compound; symmetry; system; theory; remark; only stable defect charge [e]
zinc-blende GaAs; F-43m; Si on As's site next to Sn on Ga's site; HSE06; shallow levels aren't counted; 0
diamond cubic silicon; -; Ge_Si-Sb_Si complex; HSE06; shallow levels aren't counted; 1